First-principles data

formula, case, method, remark, ¹¹⁵In quadrupolar coupling constant C_Q [MHz], quadrupole asymmetry parameter η
a-InGaZnO4 (cooling rate 3 K/ps), "In atom (neighbours O at 2.04, 2.07, 2.11 and 2.11 Å; nearest metal Zn at 3.16 Å; 3.92 Å from the defect) at an O vacancy (charge +2; the missing O was bonded to 3 Ga; nearest metals Ga at 1.7 Å, Ga at 2.1 Å, Ga at 2.7 Å, Ga at 2.7 Å and In at 3.3 Å)", LAK on r²SCAN geometries, "such values missed their lab check, which had only other elements; a learned potential made the glass; includes a lasting rearrangement of the glass", -214, 0.24